DFT results

Crystal & Functional & Remark & Segregation energy of the defect from the MoSi$_2$ lattice interior (negative = trapped at the boundary) [eV] \\
\hline
diffusion of the pair of substitutional Cu and a vacancy on Si sites along the (112)[1-10] symmetric tilt grain boundary in C11b MoSi2 & r2SCAN & not checked against measurements & -2.05 \\